DFT results

| Crystal | System | Method | Remark | Segregation energy from a substitutional site in bulk Cu (negative if bound) (most stable site) [eV] |
|---|---|---|---|---|
| Ti impurity at the Σ5 (210)[001] symmetric tilt grain boundary in face-centered cubic Cu | one impurity atom per 0.86 nm² | DFT (r2SCAN) | this method missed its lab check | -0.39 |